First-principles data

LiP5(100) surface (Pna2_1), 10.5 Å film; GGA-PBE; E_vac − E_VBM: 4.57 eV